Computed values

## MgO (magnesia), Sc_Mg-B_Mg, charge +1, spin 1/2, about Cs symmetry, nucleus: Sc with 6 O at 2.04 to 2.19 Å, part of the defect, 3.45 Å from the atom with the most spin
HSE results
remark: transition-metal guests' couplings missed their lab check
A(⁴⁵Sc) principal value of smallest magnitude: -0.28 MHz
⁴⁵Sc A-tensor principal component of intermediate magnitude: -1.59 MHz
eigenvalue of the hyperfine matrix A(⁴⁵Sc) with the largest absolute value: -1.72 MHz
⁴⁵Sc contact hyperfine coupling due to core spin polarization: 0.43 MHz